First-principles data

1. LiLa2Cr3O6(CO3)2 (space group P-1): DFT-r2SCAN density 4.83 g/cm³, energy above competing phases 24 meV/atom, cohesive energy 6.01 eV/atom